Simulation summary

cubic DyCu₄Ag (No. 216) / r2SCAN / color coordinate L*: 82 / CIE 1976 a* coordinate: -5 / CIELAB yellow-blue coordinate b*: 7 / CIELAB chroma: 8
TaNb5W4 (P4/mmm) / r2SCAN / color coordinate L*: 79 / CIE 1976 a* coordinate: 1 / CIELAB yellow-blue coordinate b*: 1 / CIELAB chroma: 2
hexagonal Ba₃In (No. 194) / r2SCAN / color coordinate L*: 73 / CIE 1976 a* coordinate: 2 / CIELAB yellow-blue coordinate b*: 0.00 / CIELAB chroma: 2
cubic La₄NiAl₁₂ (No. 229) / r2SCAN / color coordinate L*: 82 / CIE 1976 a* coordinate: 2 / CIELAB yellow-blue coordinate b*: -3 / CIELAB chroma: 4
monoclinic Sr₂RhSb₂ (No. 12) / r²SCAN+rVV10 / color coordinate L*: 65 / CIE 1976 a* coordinate: 0.00 / CIELAB yellow-blue coordinate b*: 1 / CIELAB chroma: 1
rhombohedral Y₈Ge₃SbTe₄ (No. 166) / r²SCAN+rVV10 / color coordinate L*: 67 / CIE 1976 a* coordinate: 2 / CIELAB yellow-blue coordinate b*: 5 / CIELAB chroma: 5
TiSe2 (R-3m) / r²SCAN+rVV10 / color coordinate L*: 63 / CIE 1976 a* coordinate: 18 / CIELAB yellow-blue coordinate b*: 7 / CIELAB chroma: 19
MgMnRu2C (P4/mmm) / r2SCAN / color coordinate L*: 75 / CIE 1976 a* coordinate: 2 / CIELAB yellow-blue coordinate b*: -1 / CIELAB chroma: 2